Calculated properties

compound & case & functional & remark & result \\
\hline
the reaction AlH2(N(CH3)2)* → AlH(N(CH3)2)* + H* on Al-terminated NiAl(100) & - & r2SCAN+rVV10//rev-vdW-DF2 & the same calculation in rev-vdW-DF2 missed its lab check & energy barrier for the surface reaction from the adsorbed initial state 0.47 eV; transition-state level on the energy profile, with the gas-phase reactant as zero -2.99 eV \\
reaction Ir(MeCp)(cod)* → Ir(cyclo[C(CH2)CHCHCHCH])(cod)* + H* on Ir(111) precovered with 5.6 NH per nm² & 1.61 nm² cell, cod: 1,5-cyclooctadiene & optB88-vdW//rev-vdW-DF2 & the same calculation in rev-vdW-DF2 missed its lab check on clean surfaces' barriers; the layer has a lower arrangement that the search missed; the barrier may be too high, as the path starts above the reactants' lowest state; the search may have missed a lower arrangement of the layer & energy barrier for the surface reaction from the adsorbed initial state 1.39 eV \\
the reaction Ru(EtCp)(dmpd)* → Ru(dmpd)* + (EtCp)* on Ru(0001) precovered with 7.5 CO per nm² & 1.59 nm² cell, dmpd: 2,4-dimethylpentadienyl & r2SCAN+rVV10//rev-vdW-DF2 & the same calculation in rev-vdW-DF2 missed its lab check on clean surfaces' barriers; a lower path may have been missed; the saddle is mainly another motion than the bond's breaking & energy barrier for the surface reaction from the adsorbed initial state 0.93 eV \\
reaction Mo(Cp)* → Mo(cyclo[CCHCHCHCH])* + H* on Mo/Si-terminated tetragonal MoSi2(110) & - & optB88-vdW//rev-vdW-DF2 & the same calculation in rev-vdW-DF2 missed its lab check & energy barrier for the surface reaction from the adsorbed initial state 0.90 eV \\
reaction Zr(CH3O)(MeCp)2* → Zr(MeCp)2* + CH3O* on Al-terminated D023-ZrAl3(110) & - & RPBE//rev-vdW-DF2 & the barrier may be far too high, as the path may not begin at the reactant's lowest pose & energy barrier for the surface reaction from the adsorbed initial state 1.55 eV \\
SiH$_3$Cl* dissociation to SiH$_2$Cl* + H* over I-precovered (5.9 nm⁻²), Si-terminated C54-TiSi$_2$(111) & 1.36 nm² cell & optB88-vdW//rev-vdW-DF2 & the same calculation in rev-vdW-DF2 missed its lab check on clean surfaces' barriers; the layer has a lower arrangement that the search missed; the saddle has no imaginary mode on a rigid slab; the surface itself rearranges; the layer rearranges into a higher form than its reference, and a lower one may exist & energy barrier for the surface reaction from the adsorbed initial state 0.68 eV \\
the reaction RhO(acac)* → RhO* + acac* on Rh(100) & acac: acetylacetonate & rev-vdW-DF2 & this method missed its lab check & energy barrier for the surface reaction from the adsorbed initial state 0.72 eV \\
surface reaction Si$_2$Cl$_6$(ads) → 2 SiCl$_3$(ads) on Si-terminated Mo$_3$Si(110) with 3.0 CO per nm² coadsorbed & 1.35 nm² cell & RPBE//rev-vdW-DF2 & DFT didn't follow the whole path; the reactant is unbound in this method, so this means little & energy barrier for the surface reaction from the adsorbed initial state 1.49 eV \\
splitting of surface-bound SiH$_2$I$_2$ into adsorbed SiHI$_2$ and one hydrogen adatom on the silicon-terminated (112) face of tetragonal WSi$_2$ precovered with 5.6 iodine atoms per square nanometer & 1.24 nm² cell & optB88-vdW//rev-vdW-DF2 & the same calculation in rev-vdW-DF2 missed its lab check on clean surfaces' barriers; the surface itself rearranges; the layer has a lower arrangement that the search missed; the barrier may be too high, as the path starts above the reactants' lowest state; the layer rearranges into a higher form than its reference, and a lower one may exist; may include a further rebuilding of the surface; a lower path, on which other bonds change too, may exist & energy barrier for the surface reaction from the adsorbed initial state 2.45 eV \\
CHC(O)CHCC* dissociation to CHCCHCC* + O* on the RuAl(110) surface exposing both Al and Ru & - & optB88-vdW//rev-vdW-DF2 & the same calculation in rev-vdW-DF2 missed its lab check & energy barrier for the surface reaction from the adsorbed initial state 0.67 eV \\
the reaction IrCl3* → IrCl2* + Cl* on Si-terminated IrSi(011) (axes b < a < c) precovered with 19.1 Ir per nm² & 1.57 nm² cell & optB88-vdW//rev-vdW-DF2 & the same calculation in rev-vdW-DF2 missed its lab check on clean surfaces' barriers; the surface itself rearranges; an adsorbed state may be short-lived; it may split as it lands & energy barrier for the surface reaction from the adsorbed initial state 0.12 eV \\
scission of surface-bound SiH(CH$_3$)$_3$ into surface-bound SiH(CH$_3$)$_2$ and CH$_3$ on Mo(110) predosed with O to 10.7 atoms/nm² & 1.12 nm² cell & rev-vdW-DF2 & this method missed its lab check on clean surfaces' barriers; the layer has a lower arrangement that the search missed; a lower path, on which other bonds change too, may exist; further bonds break past the saddle & energy barrier for the surface reaction from the adsorbed initial state 1.79 eV; transition-state level on the energy profile, with the gas-phase reactant as zero 0.61 eV \\
PH$_2$(a) → PH(a) + H(a) on the Cu(111) facet & - & r2SCAN+rVV10//rev-vdW-DF2 & the same calculation in rev-vdW-DF2 missed its lab check & energy barrier for the surface reaction from the adsorbed initial state 0.52 eV \\
Al(C$_2$H$_5$)$_3$(ads) → Al(C$_2$H$_5$)$_2$(ads) + C$_2$H$_5$(ads) on Al$_3$Ti(110) (Al termination, Al precoverage 17.1 nm⁻²) & 1.4 nm² cell & RPBE//rev-vdW-DF2 & the surface itself rearranges; the reactant is unbound in this method, so this means little & energy barrier for the surface reaction from the adsorbed initial state 0.13 eV \\
Si$_2$H$_6$(ads) → SiH$_3$SiH$_2$(ads) + H(ads) on Me-amd-precovered (3.2 nm⁻²) Co/Si-terminated CoSi(100) & 1.56 nm² cell, Me-amd: N,N'-dimethylacetamidinate & r2SCAN+rVV10//rev-vdW-DF2 & the same calculation in rev-vdW-DF2 missed its lab check on clean surfaces' barriers; it may split as it lands; the layer has a lower arrangement that the search missed; the slab's lower magnetic state isn't used & energy barrier for the surface reaction from the adsorbed initial state 0.12 eV \\
reaction Ti(N(CH3)2)2Cl2* → Ti(CH3NCH2)(N(CH3)2)Cl2* + H* on Al-terminated γ-TiAl(110) precovered with 17.5 Al per nm² & 1.37 nm² cell & r2SCAN+rVV10//rev-vdW-DF2 & the same calculation in rev-vdW-DF2 missed its lab check on clean surfaces' barriers; the energy of spin polarization is rev-vdW-DF2's; the barrier may be too high, as the path starts above the reactants' lowest state; the barrier may be too low, as DFT didn't follow the whole path; the slab's lower magnetic state isn't used & energy barrier for the surface reaction from the adsorbed initial state 0.86 eV \\
the reaction Al(CH3CH(CH2)CH3)(hfac)* → Al(hfac)* + CH3CH(CH2)CH3* on Al/Cu-terminated η2-CuAl(001) (axes b < c < a) & hfac: hexafluoroacetylacetonate & optB88-vdW//rev-vdW-DF2 & the same calculation in rev-vdW-DF2 missed its lab check & energy barrier for the surface reaction from the adsorbed initial state 1.91 eV \\
bond scission step Si(CH$_3$)$_3$(OC(CH$_3$)(CHC(CH$_3$)(O)))(ad) → Si(CH$_3$)$_2$(OC(CH$_3$)(CHC(CH$_3$)(O)))(ad) + CH$_3$(ad) at the (111) face of Pt & - & r2SCAN+rVV10//rev-vdW-DF2 & the same calculation in rev-vdW-DF2 missed its lab check & energy barrier for the surface reaction from the adsorbed initial state 1.02 eV; transition-state level on the energy profile, with the gas-phase reactant as zero -1.30 eV \\
the reaction CH3CCHC* → CH2CCHC* + H* on Sc/Si-terminated ScSi(010) (axes c < a < b) & - & r2SCAN+rVV10//rev-vdW-DF2 & the same calculation in rev-vdW-DF2 missed its lab check & energy barrier for the surface reaction from the adsorbed initial state 1.26 eV \\
chlorine transfer from adsorbed SiH$_3$Cl to the Si-terminated HfSi(210) surface (b < c < a setting) to form adsorbed SiH$_3$ & - & rev-vdW-DF2 & this method missed its lab check; it probably has a faster way to split & energy barrier for the surface reaction from the adsorbed initial state 0.02 eV; transition-state level on the energy profile, with the gas-phase reactant as zero -1.56 eV \\
reaction Ni(dmap)2* → Ni(CH3N(CH3)CH2C(CH3)O)(dmap)* + H* on Ni/Si-terminated NiSi(111) & dmap: 1-dimethylamino-2-propoxide & optB88-vdW//rev-vdW-DF2 & the same calculation in rev-vdW-DF2 missed its lab check & energy barrier for the surface reaction from the adsorbed initial state 1.97 eV; transition-state level on the energy profile, with the gas-phase reactant as zero -2.90 eV \\
step Cu(acac)2* → Cu(acac)* + acac* on the (001) face of θ-CuAl$_2$ with Al termination, precovered by 1.6 CH$_3$CH(CH$_2$)CH$_3$ adsorbates per nm² & 1.83 nm² cell, acac: acetylacetonate & rev-vdW-DF2 & this method missed its lab check on clean surfaces' barriers; the surface itself rearranges; a bond is so stretched that an adsorbate may be little more than its pieces; the layer rearranges into a lower form than its reference; an adsorbed state may be short-lived; it may split as it lands; counts from the reactant's rearranged layer & energy barrier for the surface reaction from the adsorbed initial state 0.04 eV \\
dissociation step *SiH$_3$SiH → *SiH$_3$ + *SiH on the (0001) facet of Ti$_5$Si$_3$ terminated by both Si and Ti & - & r2SCAN+rVV10//rev-vdW-DF2 & the same calculation in rev-vdW-DF2 missed its lab check; run without spin, with rev-vdW-DF2's change with spin added; the program warned about an electronic state; an earlier saddle may be higher & energy barrier for the surface reaction from the adsorbed initial state 0.33 eV \\
the reaction CHCHCHCHC* → CCHCHCHC* + H* on Si-terminated Mo5Si3(110) & - & RPBE//rev-vdW-DF2 & - & energy barrier for the surface reaction from the adsorbed initial state 0.51 eV \\
reaction AlH3(N(CH3)3)* → AlH3* + N(CH3)3* on Al/Sc-terminated Al3Sc(111) precovered with 6.9 Cl per nm² & 1.16 nm² cell & rev-vdW-DF2 & this method missed its lab check on clean surfaces' barriers; an adsorbed state may be short-lived; it may split as it lands; only an estimate, as no saddle converged & energy barrier for the surface reaction from the adsorbed initial state 0.72 eV \\
H elimination from adsorbed SiH$_4$ to adsorbed SiH$_3$ on Si-terminated RhSi(011) (MnP-type, lattice axes b < a < c) carrying 8.8 Cl/nm² & 1.58 nm² cell & optB88-vdW//rev-vdW-DF2 & the same calculation in rev-vdW-DF2 missed its lab check on clean surfaces' barriers; the saddle is mainly another motion than the bond's breaking & energy barrier for the surface reaction from the adsorbed initial state 0.41 eV; reverse barrier referenced to the products adsorbed separately 1.14 eV \\
cleavage of adsorbed SiH$_2$I$_2$ to adsorbed SiHI$_2$ plus adsorbed H on Ru/Si-terminated CsCl-type RuSi(110) precovered to 3.1 PF$_3$ per nm² & 0.97 nm² cell & rev-vdW-DF2 & this method missed its lab check on clean surfaces' barriers; it may split as it lands & energy barrier for the surface reaction from the adsorbed initial state 0.05 eV \\
the reaction CHCHCH* → C2H2* + CH* on Co/Si-terminated CoSi2(110) & - & RPBE//rev-vdW-DF2 & the barrier may be too low, as DFT didn't follow the whole path; a much lower path may exist & energy barrier for the surface reaction from the adsorbed initial state 2.24 eV \\
reaction Al(C2H5)2(EtCp)* → Al(C2H5)(EtCp)* + C2H5* on Al/Co-terminated CoAl(110) & - & r2SCAN+rVV10//rev-vdW-DF2 & the same calculation in rev-vdW-DF2 missed its lab check; an adsorbate's ring lies on the surface, and has nearly left its metal; the slab's lower magnetic state isn't used & energy barrier for the surface reaction from the adsorbed initial state 0.03 eV \\
bond scission step CH$_2$C(O)CHCCH* → CH$_2$CCHCCH* + O* on the Al/Ir-terminated (110) facet of IrAl decorated with Al adatoms at 11.7 nm⁻² & 1.02 nm² cell & r2SCAN+rVV10//rev-vdW-DF2 & the same calculation in rev-vdW-DF2 missed its lab check on clean surfaces' barriers; the surface itself rearranges & energy barrier for the surface reaction from the adsorbed initial state 1.45 eV \\